crystal & case & method & remark & result \\
\hline
bare Cu(111) surface & reaction SiMe2Cl2 → C2H5Cl2Si* + H* (by C-H scission; SiMe2Cl2 = dichlorodimethylsilane), 0.88 nm² supercell & rev-vdW-DF2//r2SCAN+rVV10 & r2SCAN+rVV10 missed its lab check on barriers & activation barrier relative to the adsorbed state 1.46 eV; ETS relative to the separated reactants 1.07 eV \\
bare WC(0001) with W termination & reaction Ru(tmm)(CO)3 → Ru(tmm)(CO)2* + CO* (Ru(tmm)(CO)3 = tricarbonyl(trimethylenemethane)ruthenium), 0.88 nm² periodic slab, gas held at 10 Pa & transition-state theory on rev-vdW-DF2//r2SCAN+rVV10 & this method missed its lab check on sticking probabilities; a lower path may exist; the adsorbed molecule has a nearly broken bond & log k (base 10, k in s⁻¹) for the surface reaction from the adsorbed state at 250 °C 9.5 \\
methylated a-SiO2 (SiOCH model) with 2.8 Si-CH3 and 1.4 OH per nm² & trihydrido(trimethylamine)aluminium adsorbed on a full inhibitor layer of (dimethylamino)trimethylsilane (bound by SiMe3(NMe2) + H* → SiC3H9* + C2H7N; 0.7 per nm²), 1.45 nm² supercell & rev-vdW-DF2//r2SCAN+rVV10 & not checked against measurements; one patch of a glass that a learned potential made; the slab may have a lower form & E_ads of the molecule (negative = bound) -0.49 eV \\
hydroxylated monoclinic HfO2(-111) surface with 2.3 terminal and 2.3 bridging OH groups per nm² & reaction [C6H6N]* + MoCl5 → Cl* + [C6H6N]MoCl4 at a full inhibitor layer of aniline (bound by aniline + OH* → C6H6N* + H2O; 4.6 per nm²), 1.31 nm² supercell & HSE06-D3(BJ)//r2SCAN+rVV10 & not checked against measurements & energy change of reaction from isolated reactants to adsorbed products -1.64 eV \\
Mo(110), with half a layer of O in threefold hollows (2×1) & reaction MoF6 → MoF5* + F*, 1.12 nm² cell, gas at 10 Pa & transition-state theory on rev-vdW-DF2//r2SCAN+rVV10 & this method missed its lab check on sticking probabilities; from a constrained structure, not a true saddle; includes a rearrangement of the surface; its electronic state is in doubt; the product can fall back, so it assumes a further step that takes 1 s; with estimated vibrations & log10 of the site-normalised net rate (s⁻¹) at 150 °C, parallel reactions not considered 3.9; log10 of the site-normalised net rate (s⁻¹) at 250 °C, parallel reactions not considered 3.4; log10 of the site-normalised net rate (s⁻¹) at 350 °C, parallel reactions not considered 2.3; log10 of the site-normalised net rate (s⁻¹) at 450 °C, parallel reactions not considered 0.5 \\
hydroxylated m-ZrO2(-111) with 4.5 bridging OH/nm² & reaction Ru(cymene)(chd) → Ru(cymene)* + chd (Ru(cymene)(chd) = (1,3-cyclohexadiene)(p-cymene)ruthenium), 1.33 nm² supercell & rev-vdW-DF2//r2SCAN+rVV10 & r2SCAN+rVV10 missed its lab check on barriers; a higher saddle may lie on the way; a lower path may exist; an approximate top, which may be no true saddle; crowded by its periodic images; other bonds change too & activation barrier relative to the adsorbed state 2.44 eV; ETS relative to the separated reactants 1.49 eV \\
a-Al2O3 slab with 7.2 surface OH per nm² & reaction [C6H5N]H* + ZnEt2 → [C6H5N]ZnEt* + C2H6 (ZnEt2 = diethylzinc) at a full inhibitor layer of aniline (bound by aniline + OH* → C6H6N* + H2O; 4.5 per nm²), less one molecule per cell,, 1.11 nm² supercell & HSE06-D3(BJ)//r2SCAN+rVV10 & not checked against measurements; an unconfirmed saddle; one patch of a glass that a learned potential made; the slab has a lower form & ETS relative to the separated reactants 0.87 eV \\
bare W(110) surface & reaction Zr(NMe2)4 → C8H23N4Zr* + H* (by C-H scission; Zr(NMe2)4 = tetrakis(dimethylamido)zirconium) at a full inhibitor layer of butanethiol (bound by BuSH → C4H9S* + ½ H2; 6.1 per nm²), less one molecule per cell,, 1.48 nm² supercell & rev-vdW-DF2//r2SCAN+rVV10 & not checked against measurements; from a constrained structure, not a true saddle; the reference layer relaxed to a lower form & ETS relative to the separated reactants 3.81 eV; activation barrier relative to the adsorbed state 4.40 eV; ΔE‡ shift of the TS level by the inhibitor (inhibited − uninhibited, best site on each) 7.02 eV \\
bare Ru(0001) surface & bis(cyclopentadienyl)dimethylhafnium adsorbed on a full inhibitor layer of acetic acid (bound by AcOH → C2H3O2* + ½ H2; 7.6 per nm²), less one molecule per cell,, 1.57 nm² supercell & rev-vdW-DF2//r2SCAN+rVV10 & not checked against measurements & E_ads of the molecule (negative = bound) -0.42 eV \\
clean TiN(100) & reaction Ru(EtCp)(NC4H4) → C11H12NRu* + H* (by C-H scission, on the surface's metal atoms; Ru(EtCp)(NC4H4) = (ethylcyclopentadienyl)(pyrrolyl)ruthenium) at a full inhibitor layer of aniline (bound by aniline → C6H6N* + ½ H2; 4.5 per nm²), less one molecule per cell,, 1.78 nm² periodic slab, gas held at 10 Pa & transition-state theory on optB88-vdW//r2SCAN+rVV10 & not checked against measurements; assumes that the H is carried off; other bonds change too; with estimated vibrations & log10 of the site-normalised net rate (s⁻¹) at 150 °C, parallel reactions not considered -3.5; log10 of the site-normalised net rate (s⁻¹) at 250 °C, parallel reactions not considered -3.0; log10 of the site-normalised net rate (s⁻¹) at 350 °C, parallel reactions not considered -2.6 \\
amorphous MoO3 with 4.1 OH/nm² (model of the native oxide on Mo) & reaction Hf(NMe2)4 → Hf(NMe2)3* + NMe2* (Hf(NMe2)4 = tetrakis(dimethylamido)hafnium) at a full inhibitor layer of pyridine (bound by pyridine → C5H4N* + H*; 2.0 per nm²), 1.46 nm² supercell & r2SCAN+rVV10 & not checked against measurements; a structure isn't fully relaxed; a surface atom is drawn up, over an unknown barrier; one patch of a glass that a learned potential made & energy change of reaction from isolated reactants to adsorbed products -1.74 eV \\
bare Pt(111) surface & reaction [C4H10O3P]* + Ru(tmm)(CO)3 → [C4H10O3P]Ru(tmm)(CO)2* + CO (Ru(tmm)(CO)3 = tricarbonyl(trimethylenemethane)ruthenium) at a full inhibitor layer of butylphosphonic acid (bound by BuPO3H2 → PC4H10O3* + ½ H2; 4.8 per nm²), less one molecule per cell,, 1.67 nm² supercell & optB88-vdW//r2SCAN+rVV10 & not checked against measurements; the reference layer relaxed to a lower form & energy change of reaction from isolated reactants to adsorbed products 0.62 eV; net reaction energy with reactants and products at infinite separation 0.93 eV \\